baddeleyite (ZrO2), Mo substitutional on Zr, charge 0, spin 1, about C1 symmetry, nucleus: Mo with 7 O at 2.02 to 2.21 Å, part of the defect and with the most spin by HSE06 (remark: transition-metal guests' couplings missed their lab check; the orbital term is left out, and may be large) -> smallest-magnitude principal value of the ⁹⁵Mo hyperfine tensor 72.8 MHz, intermediate-magnitude principal value of the ⁹⁵Mo hyperfine tensor 92.4 MHz, ⁹⁵Mo HFC tensor principal component (largest in magnitude) 109 MHz, core contribution to the Fermi contact term of ⁹⁵Mo 18.3 MHz